First-principles data

Q: What does r2SCAN+rVV10 give for polar orthorhombic (Pca21) ZrO2 with Ni on 9.38% of the cation sites and compensating vacancies on 4.69% of the O sites (stress-free, one quasi-random Zr29Ni3O61 cell, uniform polarization reversal through the tetragonal structure) (remark: this method missed its lab check; probably an upper bound; real films switch at far lower fields)?
A: The intrinsic coercive field from max. dE/dP along the path, forward switching is 5.6 MV/cm and the ideal coercive field from the steepest point of the switching energy profile, backward is 3.5 MV/cm.

Q: What does r2SCAN+rVV10 give for the polar Pca2₁ phase of ZrO2 with 6.25 cat.% Al and compensating vacancies on 1.56% of O sites (stress-free, one Zr30Al2O63 SQS, homogeneous ferroelectric reversal, oxygen shifting across the cation planes via the Pbcm phase) (remark: this method missed its lab check; real films switch at far lower fields)?
A: The intrinsic coercive field from max. dE/dP along the path, forward switching is 15.8 MV/cm and the ideal coercive field from the steepest point of the switching energy profile, backward is 12.4 MV/cm.

Task: estimate the GGA-PBEsol result for the polar Pca2₁ phase of Hf0.5Zr0.5O2 with 6.25 cat.% Sc and compensating vacancies on 1.56% of O sites (film orientation (111), biaxial strain +2%, one Hf15Zr15Sc2O63 SQS, switching path: uniform, polar ↔ spacer layer swap) (remark: the same calculation in r2SCAN+rVV10 missed its lab check; real films switch at far lower fields).
Answer: intrinsic coercive field from max. dE/dP along the path, forward switching 7.8 MV/cm and ideal coercive field from the steepest point of the switching energy profile, backward 7.8 MV/cm

Q: What does r²SCAN give for Pca21-phase HfO2 doped with 6.25% Gd and 3.12% Si (cation-site basis) and containing 1.56% compensating O vacancies (O-site basis) (stress-free, one Hf29Gd2SiO63 SQS, homogeneous ferroelectric reversal, oxygen shifting across the cation planes via the Pbcm phase) (remark: the same calculation in r2SCAN+rVV10 missed its lab check; real films switch at far lower fields)?
A: The intrinsic coercive field from max. dE/dP along the path, forward switching is 21.1 MV/cm and the ideal coercive field from the steepest point of the switching energy profile, backward is 23.0 MV/cm.

Q: What does GGA-PBEsol give for the polar Pca2₁ phase of ZrO2 with 3.12 cat.% Ba and compensating vacancies on 1.56% of O sites ((111) film, 0% biaxial strain, Zr31BaO63 SQS cell, homogeneous polarization switching via Pbcm with O crossing the cation planes) (remark: the same calculation in r2SCAN+rVV10 missed its lab check; real films switch at far lower fields)?
A: The intrinsic coercive field from max. dE/dP along the path, forward switching is 16.0 MV/cm and the ideal coercive field from the steepest point of the switching energy profile, backward is 14.8 MV/cm.

Q: What does r²SCAN give for the polar Pca2₁ phase of Hf0.5Zr0.5O2 with 3.12 cat.% Mg and compensating vacancies on 1.56% of O sites (film orientation (111), biaxial strain -1%, one Zr16Hf15MgO63 SQS, switching path: uniform, polar ↔ spacer layer swap) (remark: the same calculation in r2SCAN+rVV10 missed its lab check; real films switch at far lower fields)?
A: The intrinsic coercive field from max. dE/dP along the path, forward switching is 10.8 MV/cm and the ideal coercive field from the steepest point of the switching energy profile, backward is 8.4 MV/cm.

Task: estimate the r²SCAN result for polar orthorhombic (Pca21) ZrO2 (coherent (nucleation-free) switching with polar-spacer role reversal, (001) film, -2% biaxial strain) (remark: the same calculation in r2SCAN+rVV10 missed its lab check; real films switch at far lower fields).
Answer: intrinsic coercive field from max. dE/dP along the path, forward switching 11.7 MV/cm and ideal coercive field from the steepest point of the switching energy profile, backward 11.6 MV/cm

Q: What does GGA-PBEsol give for Pca21-phase Hf0.5Zr0.5O2 doped with 6.25% La and 3.12% Si (cation-site basis) and containing 1.56% compensating O vacancies (O-site basis) (stress-free, one SQS (Zr15Hf14La2SiO63), homogeneous switching, polar layers become spacers and spacers become polar) (remark: the same calculation in r2SCAN+rVV10 missed its lab check; includes an atom's hop to another site; real films switch at far lower fields)?
A: The intrinsic coercive field from max. dE/dP along the path, forward switching is 12.9 MV/cm and the ideal coercive field from the steepest point of the switching energy profile, backward is 10.9 MV/cm.

Q: What does GGA-PBEsol give for the polar Pca2₁ phase of Hf0.5Zr0.5O2 with 3.12 cat.% Ca and compensating vacancies on 1.56% of O sites (film orientation (001), biaxial strain +1%, one Zr16Hf15CaO63 SQS, switching path: uniform, polar ↔ spacer layer swap) (remark: the same calculation in r2SCAN+rVV10 missed its lab check; real films switch at far lower fields)?
A: The intrinsic coercive field from max. dE/dP along the path, forward switching is 24.9 MV/cm and the ideal coercive field from the steepest point of the switching energy profile, backward is 22.3 MV/cm.

Q: What does GGA-PBEsol give for the polar Pca2₁ phase of HfO2 with 6.25 cat.% Al and compensating vacancies on 1.56% of O sites ((001) epitaxial film, biaxial strain of -1%, alloy modelled by one Hf30Al2O63 SQS, spatially uniform switching via a tetragonal structure) (remark: the same calculation in r2SCAN+rVV10 missed its lab check; the tetragonal structure is distorted; real films switch at far lower fields)?
A: The intrinsic coercive field from max. dE/dP along the path, forward switching is 18.1 MV/cm and the ideal coercive field from the steepest point of the switching energy profile, backward is 9.5 MV/cm.

Q: What does r2SCAN+rVV10 give for polar orthorhombic (Pca21) Hf0.5Zr0.5O2 with Ga on 6.25% of the cation sites and compensating vacancies on 1.56% of the O sites ((001) film at -1% biaxial strain, one quasi-random Hf15Zr15Ga2O63 cell, uniform polarization reversal with the polar and spacer layers swapping roles) (remark: this method missed its lab check; real films switch at far lower fields)?
A: The intrinsic coercive field from max. dE/dP along the path, forward switching is 8.6 MV/cm and the ideal coercive field from the steepest point of the switching energy profile, backward is 6.5 MV/cm.

Task: estimate the r²SCAN result for wurtzite AlN with Lu on 33.3% of the cation sites ((0001) film at +2% biaxial strain, one quasi-random Al32Lu16N48 cell, uniform polarization reversal through the layered hexagonal structure) (remark: the same calculation in r2SCAN+rVV10 missed its lab check; real films switch at far lower fields).
Answer: intrinsic coercive field from max. dE/dP along the path, forward switching 20.8 MV/cm and ideal coercive field from the steepest point of the switching energy profile, backward 20.8 MV/cm

Q: What does GGA-PBEsol give for Al0.67Sc0.33N (wurtzite), Ge content 18.8% of cation sites, compensating cation vacancies 6.25% of cation sites (fully relaxed, one Al20Sc16Ge9N48 SQS, uniform switching through the layered hexagonal (P6_3/mmc) structure) (remark: the same calculation in r2SCAN+rVV10 missed its lab check; real films switch at far lower fields)?
A: The intrinsic coercive field from max. dE/dP along the path, forward switching is 12.1 MV/cm and the ideal coercive field from the steepest point of the switching energy profile, backward is 13.9 MV/cm.

Task: estimate the r2SCAN+rVV10 result for Si-doped polar orthorhombic ZrO2 (Pca2₁) with Si on 6.25% of cation sites ((001) epitaxial film, biaxial strain of -1%, alloy modelled by one Zr30Si2O64 SQS, spatially uniform switching via a tetragonal structure) (remark: this method missed its lab check; real films switch at far lower fields).
Answer: intrinsic coercive field from max. dE/dP along the path, forward switching 9.7 MV/cm and ideal coercive field from the steepest point of the switching energy profile, backward 19.9 MV/cm

Task: estimate the LDA result for the polar Pca2₁ phase of ZrO2 with 6.25 cat.% Al and compensating vacancies on 1.56% of O sites ((111) film, 0% biaxial strain, Zr30Al2O63 SQS cell, homogeneous polarization switching via Pbcm with O crossing the cation planes) (remark: the same calculation in r2SCAN+rVV10 missed its lab check; real films switch at far lower fields).
Answer: intrinsic coercive field from max. dE/dP along the path, forward switching 16.6 MV/cm and ideal coercive field from the steepest point of the switching energy profile, backward 15.1 MV/cm

Task: estimate the r2SCAN+rVV10 result for Mg-Ta co-doped wurtzite GaN with 25% Mg and 12.5% Ta on the cation sites (fully relaxed, one Ga30Mg12Ta6N48 SQS, uniform switching through the layered hexagonal (P6_3/mmc) structure) (remark: this method missed its lab check; real films switch at far lower fields).
Answer: intrinsic coercive field from max. dE/dP along the path, forward switching 22.4 MV/cm and ideal coercive field from the steepest point of the switching energy profile, backward 21.5 MV/cm